Calculated properties

Compound	Symmetry	Case	Theory	Remark	Result
a-InGaZnO4:Cl_i	-	at a site where it relaxes in charge state -1 to a chloride ion with Cl–In bond lengths of 2.57, 2.71 and 2.99 Å, Fermi level at the CBM, relative to ½Cl2	HSE06 (relaxed in HSE06)	a learned potential made the glass; not checked against measurements; one site in one model	formation energy (charge -1) -1.07 eV
Ti-doped t-Hf0.5Zr0.5O2 (P42/nmc, 12.5% Ti on cation sites)	-	σ = 0, single SQS configuration, Hf14Zr14Ti4O64	LDA	not checked against measurements; the tetragonal cell is distorted, and is tetragonal only on average	shortest edge of the pseudocubic cell 4.995 Å; middle edge of the pseudocubic cell 5.006 Å; longest edge of the pseudocubic cell 5.142 Å
H interstitial at the Σ3 (112)[1-10] symmetric tilt grain boundary in CsCl-type IrAl	-	1 solute atom per 0.88 nm²	r2SCAN	not checked against measurements	segregation energy from an interstitial site in bulk IrAl (negative if bound) (most stable site) -1.05 eV
low-cristobalite SiO2 (101) facet terminated by single silanols at 4.9/nm²	-	C atom (in a molecule with no bond to the surface; bonded to 2 O and C) of intact adsorbed CF3COOH, coverage 0.61 × 10¹⁴ cm⁻²	r²SCAN on r²SCAN+rVV10 geometries	-	Bader charge of C (ground state) 1.75 e
cubic Sc2O3	Ia-3, no. 206	F_O center, charge -1, atom: Sc with 5 O at 2.04 to 2.26 Å and 1 F at 2.60 Å, 2.6 Å from the defect	PBEsol ΔSCF on r²SCAN geometries	such values missed their lab check, which had only other elements	core-level Sc 2p binding-energy shift (relative to the same site in the perfect crystal) -2.02 eV; core-level Sc 2p binding-energy shift (relative to the mean over Sc's sites in the perfect crystal) -2.04 eV
the reaction Si2H6* + F* → SiH3SiH2* + HF* on Si-terminated MnP-type RhSi(011) (axes b < a < c)	-	-	harmonic transition-state theory on r²SCAN+rVV10//rev-vdW-DF2	the same calculation in rev-vdW-DF2 missed its lab check on barriers; an adsorbate has partly split; the barrier may be far too high, as the path may not begin at the reactant's lowest pose; probably too high; only an estimate, as no saddle converged	log10 of the backward rate constant in s⁻¹ (300 °C, per site at unit coverages) 8.9
the reaction MoO(OH)Cl2* + H* → MoOCl2* + H2O* on Si-terminated tetragonal MoSi2(112)	-	-	RPBE//rev-vdW-DF2	this method puts whole depositions too far uphill	reaction energy (each species adsorbed separately) 0.63 eV
180° wall between polar domains on the (11-20) plane of wurtzite Al0.583Mg0.208Hf0.208N	-	armchair IDB, one randomly generated alloy supercell, N = 240 sites	r²SCAN+rVV10	not checked against measurements	wall energy 232 mJ/m²; mean barrier for the wall to move one step, held flat 163 mJ/m²
o-HfO2	Pca21, no. 29	Mo_Hf center, using elemental reference phases for the atomic chemical potentials	r²SCAN with HSE06 band edges	not checked against measurements	formation energy with Fermi level in mid gap 5.82 eV; most stable charge with Fermi level in mid gap 0.00 e
bare cubic TaN(100), distorted	-	N atom (bonded to 2 C and Hf, and to Ta of the surface; one of 3 alike) of intact adsorbed HfCp(NMe2)3, coverage 0.65 per nm²	PBEsol ΔSCF on r²SCAN+rVV10 geometries	not checked against measurements; the thin slab distorts; the surface is metastable, as it has a lower form; the slab is probably too thin, so it may be 0.4 eV off; a bond of the surface opens	core-level N 1s binding-energy shift (relative to N bonded to 2 C and Hf in gaseous HfCp(NMe2)3, after adding the adsorbate-free surface's work function) -0.56 eV
oxygen vacancy in TiN(001)/a-Ta2O5/TiN(001) stack with 5.2 extra O atoms per nm²	-	site coordinated to 1 Ta and 1 Ti, 2.0 Å from the electrode's surface plane at interface 1, 8.6×10¹³ cm⁻²	LAK	one site in one model	number of Bader electrons that the electrode gains from the defect 0.81
otherwise hydrogen-covered Si0.75Ge0.25(001)-(2×1) surface, epitaxially strained to the Si lattice parameter (−1.0%)	-	reaction Si2H6(g) → SiH3* + SiH3* (dissociative adsorption) at the two atoms of one dimer (bare Si and bare Si), surface supercell of 2.36 nm²	r²SCAN+rVV10	one random arrangement of the alloy	zero-point correction to the activation barrier (from the adsorbed state) -0.07 eV; zero-point correction to the transition-state energy (relative to the separated reactants) -0.04 eV; zero-point correction to the adsorption energy before reaction 0.03 eV; zero-point correction to the reaction energy (from the separated reactants to the product) 0.04 eV
clean W(110)	-	B atom (in BH2; bonded to 2 H, and to 4 W of the surface) of reacted B2H6 (split into BH3 (on W), BH2 (on W) and H (on W)), coverage 0.88 × 10¹⁴ cm⁻²	r²SCAN+rVV10	other products may be lower	shortest bond length B-H 1.20 Å; longest bond length B-H 1.31 Å; shortest bond length B-W (to the surface) 2.20 Å; longest bond length B-W (to the surface) 2.80 Å; height above the adsorbate-free surface's top heavy atom 1.6 Å
fluorinated β-Ga2O3(010) with 11.6×10¹⁴ F/cm²	-	reaction Ga* + 3 F* + 2 iPrOH(g) → Ga vacancy + GaF(OiPr)2(g) + 2 HF(g) at a top Ga atom (originally bonded to 3 F and 2 O), cell area 1.37 nm²	r²SCAN+rVV10	this method missed its lab check on which materials etch; the surface is metastable, as it has a lower form	overall reaction energy per atom removed 5.33 eV
non-crystalline Si3N4 with 4.3 surface NH2 and 4.3 surface NH per square nanometer	-	reaction N-H* + Hf(NMe2)4 → N-Hf(NMe2)3* + HNMe2 (Hf(NMe2)4 = tetrakis(dimethylamido)hafnium) at a full inhibitor layer of methanesulfonic acid (bound by MeSO3H + NH2* → CH3SO3* + NH3; 3.4 per nm²), supercell area 1.16 nm², p_gas = 10 Pa	transition-state theory on r²SCAN+rVV10	not checked against measurements; its edge-sharing tetrahedra may be unusually reactive; one patch of a glass that a learned potential made; the slab has a lower form; with estimated vibrations	log10 of the net rate per site in s⁻¹, ignoring competing reactions (150 °C) -22.7; log10 of the net rate per site in s⁻¹, ignoring competing reactions (250 °C) -19.6; log10 of the net rate per site in s⁻¹, ignoring competing reactions (350 °C) -17.4
CH2C(O)CHCCHC adsorbed on the Ir (111) facet	-	-	RPBE//rev-vdW-DF2	the same calculation in rev-vdW-DF2 missed its lab check	formation energy (against CH4(g), H2O(g) and H2(g)) 8.51 eV
dissociative attachment of a free electron to RuF3(OH) (gas phase, products RuF2(OH)⁻ and F)	-	-	B2GP-PLYP-D3(BJ)//ωB97X-D3(BJ)	not checked against measurements; a ground state's spin is unsure	thermochemical threshold energy at 0 K 1.05 eV
F-terminated Si(111) with one F per top-layer Si atom	-	etch step (*Si)3SiF + H(g) → (*Si)2SiHF + *Si• (H• breaking the Si-Si back bond), cell area 1.15 nm²	rev-vdW-DF2//r²SCAN+rVV10	not checked against measurements	adsorption energy before reaction (negative if bound) -0.05 eV
dissociation of adsorbed N(CH3)2 into CH3NCH2* and H* on Si-terminated CoSi2(111)	-	-	rev-vdW-DF2	not checked against measurements	reaction energy (each species adsorbed separately) 0.30 eV
wurtzite Al0.67Sc0.33N with Be on 8.33% of the cation sites and O on 8.33% of the anion sites	-	σ = 0, single SQS configuration, Al28Sc16Be4N44O4	LDA	the same calculation in r2SCAN+rVV10 missed its lab check	optical permittivity perpendicular to c 5.23; optical permittivity along c 5.59
La in place of Hf paired with a vacancy of O at the 180° domain wall on (010) in polar orthorhombic (Pca21) Hf0.5Zr0.5O2	-	with the tetragonal pattern kept and the polar layers in register, cations ordered in planes that alternate along c, charge +1, defect at (0, 0, 0) and (0.25, -0.25, 0.25) of the non-polar parent's cell, 3-fold O site, one defect per 53 Å² of wall, wall moving with oxygen staying in its cation tetrahedron	r²SCAN+rVV10	not checked against measurements; the defect changes its form as the wall passes; a layer can be half reversed, so the wall's places are only nominal; the defect's form is only metastable; the wall slides freely from some places; uncorrected for its images' field, which can attract the wall	barrier for the wall to step through the defect (easier direction) 0.039 eV; barrier for the wall to step through the defect (harder direction) 1.507 eV
TiN	Fm-3m	Cu migration by the vacancy mechanism, on N's site, paired with a vacancy of N	optB86b-vdW on r²SCAN geometries	not checked against measurements	solute-vacancy binding energy (positive if they attract) 0.02 eV
2H-MoS2	P63/mmc	O on S's site next to P on S's site, 2H polytype, at the measured lattice, charge -1, atom: P with 3 Mo at 2.44 Å and 1 O at 2.81 Å, part of the defect	PBEsol ΔSCF on r²SCAN geometries	such values missed their lab check, which had only other elements	core-level P 2p binding-energy shift (relative to P on S's site at charge -1) 0.00 eV
MoO2Br2* → MoOBr2* + O* on Mo(110) precovered with 5.3 Br/nm²	-	A = 1.12 nm²	harmonic transition-state theory on r²SCAN+rVV10//rev-vdW-DF2	the same calculation in rev-vdW-DF2 missed its lab check on clean surfaces' barriers; the saddle has no imaginary mode on a rigid slab; the layer rearranges into a higher form than its reference, and a lower one may exist; may be too fast, as any rise to the separated fragments isn't counted	log10 of the reaction probability per collision from the gas (300 °C, if the layer doesn't block it) 0.0